Calculated properties

PBEsol run on cubic BAs (F-43m), O interstitial defect (O_i), zero net charge (remark: from a small supercell, whose images affect the defect strongly; rough, as an atom is too loosely held to be harmonic) finished: on-site force constant of O (softest direction) = 1.3 eV/Å², on-site force constant of O (intermediate direction) = 10.4 eV/Å², on-site force constant of O (stiffest direction) = 57.0 eV/Å²
optB88-vdW//rev-vdW-DF2 run on the reaction N2* → 2 N* on Si-terminated hexagonal MoSi2(10-11) (remark: the same calculation in rev-vdW-DF2 missed its lab check; the surface itself rearranges) finished: activation barrier from the adsorbed reactant = 0.64 eV
rev-vdW-DF2 run on reaction H2* + Cl* → HCl* + H* on Si-terminated Mo3Si(110) finished: H-H distance in the transition state (breaking bond) = 1.17 Å, H-Cl distance in the transition state (forming bond) = 1.47 Å, magnitude of the transition state's imaginary frequency (rigid slab) = 306 cm-1, net Bader charge on the adsorbate in the transition state = -0.47 e, zero-point correction to the forward barrier = -0.11 eV
a mean-field microkinetic model on RPBE//rev-vdW-DF2 (worse than guessing on published processes) run on thermal ALD of RuSi using RuCl4 followed by SiCl4 and then H2 on Ru/Si-terminated CsCl-type RuSi(110), doses: 10 Pa for 2 s then 100 Pa for 10 s then 100 Pa for 10 s, with 5 s purges (remark: this model missed its lab check; growth from the precursor alone may be false; unlimited, CVD-like growth from an endless supply of gas, off the film's composition) finished: net Ru growth per cycle (400 °C) = 1.3 atoms/nm², net Si growth per cycle (400 °C) = 0.00 atoms/nm²